DFT results

1. LuZnPO (R-3m, #166), temperature: 300: r²SCAN+rVV10 lattice thermal conductivity along the c axis at room temperature (BTE, r2SCAN) 4.53 W/m-K